First-principles data

* sodium nickel chromium fluoride Na2NiCrF7 (No. 74), neutral fluorine vacancy (next to 1 Cr), 44-atom cell: r2SCAN (remark: not the ground state) largest displacement of a host atom 0.370 Å
* hafnium titanium germanide HfTi2Ge2 (No. 127), neutral carbon interstitial, 30-atom cell: r2SCAN largest displacement of a host atom 0.341 Å
* intermetallic Y2CuAl7 (No. 99), neutral aluminum vacancy (site 1 of 5), 30-atom cell: r2SCAN largest displacement of a host atom 0.180 Å
* gallium chloride GaCl (No. 12), neutral native gallium interstitial, 32-atom cell: rVV10 largest displacement of a host atom 0.398 Å